HSE03 run on W2GeC (P63/mmc) finished: elastic modulus C33 = 361.9 GPa, elastic modulus C44 = 118.2 GPa, Poisson's ratio (Hill) = 0.346, v_L (polycrystal) = 5.149 km/s, polycrystalline shear wave velocity = 2.498 km/s, elastic-constant Debye temperature T_D = 353.6 K
GGA-PBEsol run on Ag1 Y1 Zn4 (P6/mmm, No. 191) finished: elastic modulus C33 = 117.0 GPa, elastic modulus C44 = 30.73 GPa, direction-averaged ω_p = 5.497 eV, ħω_p,ab = 5.601 eV, Drude plasma frequency for light polarized along c = 5.285 eV, ρ_0λ averaged over transport directions = 11.76 10⁻¹⁶ Ω m²
GGA-PBEsol run on C1 Ge3 Si8 (P3m1, No. 156) finished: elastic modulus C33 = 209.2 GPa, elastic modulus C44 = 53.94 GPa, Poisson's ratio (Hill) = 0.246, hardness (Vickers, empirical estimate) = 8.518 GPa, v_L (polycrystal) = 7.113 km/s, polycrystalline shear wave velocity = 4.126 km/s
GGA-PBEsol run on I1 La3 O4 (P4/mmm, No. 123) finished: elastic modulus C33 = 66.00 GPa, elastic modulus C44 = 13.53 GPa, Poisson's ratio (Hill) = 0.285, v_L (polycrystal) = 3.940 km/s, polycrystalline shear wave velocity = 2.161 km/s, elastic-constant Debye temperature T_D = 263.1 K
GGA-PBEsol run on Al9 La1 Sc2 (R-3m, No. 166) finished: elastic modulus C33 = 161.1 GPa, elastic modulus C44 = 45.02 GPa, Poisson's ratio (Hill) = 0.260, v_L (polycrystal) = 6.483 km/s, polycrystalline shear wave velocity = 3.693 km/s, elastic-constant Debye temperature T_D = 461.1 K
r²SCAN run on lead monotelluride (P6_3/mmc, No. 194) finished: elastic modulus C33 = 75.98 GPa, elastic modulus C44 = 35.55 GPa, Poisson's ratio (Hill) = 0.277, v_L (polycrystal) = 2.995 km/s, polycrystalline shear wave velocity = 1.663 km/s, elastic-constant Debye temperature T_D = 167.9 K [experiment: PbTe (Fm-3m): Poisson's ratio = 0.26, longitudinal speed of sound = 2910 m/s (300 K, ultrasonic pulse-echo), transverse speed of sound = 1610 m/s (300 K, ultrasonic pulse-echo), Debye temperature = 130 K (calorimetric, average over 20-260 K)]
GGA-PBEsol run on Mg1 Ti1 Zn1 (P4/nmm, No. 129) finished: elastic modulus C33 = 107.8 GPa, elastic modulus C44 = 60.73 GPa, direction-averaged ω_p = 3.760 eV, ħω_p,ab = 4.230 eV, Drude plasma frequency for light polarized along c = 2.572 eV, ρ_0λ averaged over transport directions = 14.48 10⁻¹⁶ Ω m²
GAM run on K2CsOBr (P4/mmm) finished: elastic modulus C33 = 30.44 GPa, elastic modulus C44 = 7.04 GPa, Poisson's ratio (Hill) = 0.248, v_L (polycrystal) = 3.233 km/s, polycrystalline shear wave velocity = 1.872 km/s, elastic-constant Debye temperature T_D = 190.4 K